* Ta substituting for one Al atom at a depth of 4.1 Å in Al/Co-terminated CoAl(110): BEEF-vdW on rescaled rev-vdW-DF2 geometries (remark: the same calculation in rev-vdW-DF2 missed its lab check on pure metals) reaction energy ΔE for host + Ta(s) → Ta-substituted host + Al(s) 0.75 eV
* Ag in place of one Nb atom 0.7 Å below the Si-terminated NbSi2(10-12) surface: r2SCAN+rVV10 on rescaled rev-vdW-DF2 geometries (remark: the same calculation in rev-vdW-DF2 missed its lab check on pure metals; a host atom moved far off its site) reaction energy ΔE for host + Ag(s) → Ag-substituted host + Nb(s) 2.08 eV, energy change on moving the impurity to this site from an equivalent site 4.1 Å below the surface -1.80 eV
* As in place of one Mo atom 1.2 Å below the Si-terminated hexagonal MoSi2(10-11) surface, As relaxes off the site: BEEF-vdW on rescaled rev-vdW-DF2 geometries (remark: the same calculation in rev-vdW-DF2 missed its lab check on pure metals; a host atom moved far off its site; metastable, as the impurity lies lower away from the site) ΔE_sub (As from AsH3(g) − 3/2 H2(g), Mo to Mo(s)) 1.01 eV, energy change on moving the impurity to this site from an equivalent site 4.6 Å below the surface -3.19 eV
* Pt substituting for one Al atom at a depth of 2.1 Å in Al/Ru-terminated RuAl(110): r2SCAN+rVV10 on rescaled rev-vdW-DF2 geometries (remark: the same calculation in rev-vdW-DF2 missed its lab check on pure metals; the slab may have a lower magnetic state) reaction energy ΔE for host + Pt(s) → Pt-substituted host + Al(s) 1.85 eV, energy change on moving the impurity to this site from an equivalent site 4.2 Å below the surface -0.06 eV
* F substituting for one Si atom at a depth of 4.4 Å in Si-terminated C54 TiSi2(111), unit cell with a < b < c: rev-vdW-DF2 (remark: this method missed its lab check on pure metals; the clean surface is partly reconstructed) F_Si defect formation energy with chemical potentials fixed by gas-phase HF minus ½ H2 for F and the elemental solid for Si 1.88 eV
* Sb in place of one Mo atom 4.4 Å below the Mo(110) surface: RPBE on rescaled rev-vdW-DF2 geometries (remark: the same calculation in rev-vdW-DF2 missed its lab check on pure metals) ΔE_sub (Sb from SbH3(g) − 3/2 H2(g), Mo to Mo(s)) -0.16 eV
* S in place of one Rh atom 5.2 Å below the Rh(110) surface: RPBE on rescaled rev-vdW-DF2 geometries (remark: the same calculation in rev-vdW-DF2 missed its lab check on pure metals) E_sub (S from H2S(g) − H2(g), Rh to Rh(s)) 1.32 eV
* substitutional Pt at the Mo site 0.6 Å below the Si-terminated Mo3Si(110) surface: RPBE on rescaled rev-vdW-DF2 geometries (remark: the same calculation in rev-vdW-DF2 missed its lab check on pure metals) reaction energy ΔE for host + Pt(s) → Pt-substituted host + Mo(s) -0.33 eV, energy change on moving the impurity to this site from an equivalent site 4.1 Å below the surface -1.40 eV